DFT results

TiCu2 (#63), (100) face, slab thickness = 7.9 Å by HISS (remark: doubtful: it includes the strain energy of another functional's geometry) → γ_surf 2.33 J/m²
TcP3 (#62), (010) face, slab thickness = 7.7 Å by LDA (remark: doubtful: it includes the strain energy of another functional's geometry) → γ_surf 1.91 J/m²